Computed values

Task: estimate the TASK result for an N dangling bond (backed by two Si) near the interface of SiO2 on Si3N4 (model 2) (1.2 Å into the amorphous Si3N4 from interface 2) (remark: one site in one model; the same calculation in HSE06 missed its lab check).
Answer: ε(0/-1) − E_VBM, a-Si3N4 1.19 eV